Crystal & System & Functional & Remark & log10 of the surface reaction rate constant relative to the adsorbed state, k in s⁻¹, T = 250 °C \\
\hline
model SiOCH: methylated a-SiO2, 2.8 Si-CH3 nm⁻², 1.4 OH nm⁻² & reaction O-H* + SiH2I2 → O-SiHI2* + H2, 1.45 nm² cell, gas at 10 Pa & transition-state theory on ωB97M-V//r2SCAN+rVV10 & r2SCAN+rVV10 missed its lab check on sticking probabilities; one patch of a glass that a learned potential made; the slab may have a lower form; with estimated vibrations & -3.9 \\